We ran r2SCAN+rVV10 on the band of the less bonded N-H stretch of hydrogen-bonded NH2 bonded to Hf and Si (one mode per cell) at the reacting site before the step N-H* + N-HfCl3* → (N)2HfCl2* + HCl (earlier: HfCl4 binds at N-H and loses Cl as HCl) on β-Si3N4(0001) with 6.0 NH2/nm² and 6.0 NH/nm² (simulation cell of 1.5 nm²) and found that its bond length averaged over the stretching bonds is 1.017 Å, its bond-projected interatomic force constant in Cartesian coordinates is 39.4 eV/Å² and its hydrogen-bonding distance r(H···Cl) is 2.51 Å.
When the band of the Ti-F stretch of F bonded to Ti (one mode per cell) on fluorinated rutile TiO2(110), with 5.2 terminal F and 5.2 bridging F per nm² (simulation cell of 1.1 nm²) is calculated with r2SCAN+rVV10 (remark: one of several forms of this termination), the bond length averaged over the stretching bonds is 1.754 Å and the bond-projected interatomic force constant in Cartesian coordinates is 23.6 eV/Å².
We ran rev-vdW-DF2 on the band of the antisymmetric Mo-C stretch of C bonded to Mo and O (mixed with the skeletal bend at C bonded to Mo and O; skeletal bend at Mo bonded to five C and O; 3 modes per cell) at the reacting site after the step Mo(CO)6 → Mo(CO)5* + CO on α-cristobalite SiO2(101) with 4.9 single silanols per nm² (1.6 nm² cell) (remark: the product may have lower forms) and found that its bond length averaged over the stretching bonds is 2.055 Å.
When the band of the antisymmetric C-H stretch of CH2 bonded to O and Ru (one mode per cell) at the reacting site after the step OMe* → H2C=O* + H* (earlier: OMe is adsorbed alone) on clean (0001) surface of ruthenium (simulation cell of 1.0 nm²) is calculated with rev-vdW-DF2 (remark: the product may have lower forms), the bond length averaged over the stretching bonds is 1.105 Å.
When the band of the Mo-O stretch of O bonded to Mo (one mode per cell) at the reacting site after the step O-H* + MoO2Cl2 → O-MoO2Cl* + HCl on hydroxylated monoclinic HfO2(001), with 7.6 bridging OH per nm² (1.1 nm² cell) is calculated with r2SCAN+rVV10 (remark: the product may have lower forms), the bond length averaged over the stretching bonds is 1.689 Å and the bond-projected interatomic force constant in Cartesian coordinates is 47.0 eV/Å².
When the band of the Ge-C stretch of CH3 bonded to Ge (one mode per cell) at the reacting site before the step CH3* + H* → CH4(g) (at two bonded surface atoms (Ge-CH3 and Ge-H)) on otherwise H-terminated Si(110) (simulation cell of 1.3 nm²) is calculated with DFT (PBEsol), the bond length averaged over the stretching bonds is 1.976 Å.
We ran rev-vdW-DF2 on the band of the C-H stretch of CH3 bonded to N (the higher in wavenumber of 2 such; 2 modes per cell) at the reacting site before the step NMe2* + H* → HNMe2 (earlier: HNMe2 dissociates at a bond to H) on clean (110) surface of molybdenum (simulation cell of 1.1 nm²) and found that its bond length averaged over the stretching bonds is 1.108 Å.
We ran r2SCAN+rVV10 on the band of the O-H stretch of hydrogen-bonded OH bonded to two Al (the higher in wavenumber of 2 such; one mode per cell) at the reacting site after the step O-H* + O-HfCl3* → (O)2HfCl2* + HCl (earlier: HfCl4 binds at O-H and loses Cl as HCl) on hydroxylated α-Al2O3(0001) slab bearing 15.3 bridging OH per square nanometer of surface (simulation cell of 1.4 nm²) (remark: the product may have lower forms) and found that its bond length averaged over the stretching bonds is 0.969 Å, its bond-projected interatomic force constant in Cartesian coordinates is 45.6 eV/Å² and its hydrogen-bonding distance r(H···O) is 2.12 Å.
We ran DFT (PBEsol) on the band of the Ga-O stretch of O bonded to Al, Ga and In (mixed with the symmetric In-O stretch of O bonded to Al, Ga and In; one mode per cell) at the reacting site after the step O-H* + O-AlMe2* → (O)2AlMe* + CH4 (earlier: AlMe3 monomer binds at O-H and loses Me as CH4) on amorphous InGaZnO4 with 6.9 OH per nm² (1.2 nm² cell) (remark: one small patch, and a learned potential made the glass; another conformer than in r2SCAN+rVV10; the product may have lower forms) and found that its bond length averaged over the stretching bonds is 1.899 Å.
When the band of the antisymmetric N-C stretch of CH3 bonded to N (mixed with the rock of CH3 bonded to N; the higher in wavenumber of 2 such; one mode per cell) at the reacting site before the step NMe2* + H* → HNMe2 (earlier: HNMe2 dissociates at a bond to H) on clean (111) surface of iridium (simulation cell of 1.0 nm²) is calculated with r2SCAN+rVV10, the bond length averaged over the stretching bonds is 1.470 Å, the bond-projected interatomic force constant in Cartesian coordinates is 17.5 eV/Å² and the band composition (share of the assigned motion) is 57 %.
We ran DFT (PBEsol) on the band of the Si-C stretch of CH3 bonded to Si (mixed with the wag of SiH2 bonded to C and Si; one mode per cell) at the reacting site after the step SiH3CH3(g) → SiH2CH3* + H* (at the two atoms of one dimer (bare Si and bare Si)) on clean Si0.25Ge0.75(001) with the 2×1 reconstruction (simulation cell of 2.5 nm²) (remark: the product may have lower forms) and found that its bond length averaged over the stretching bonds is 1.876 Å.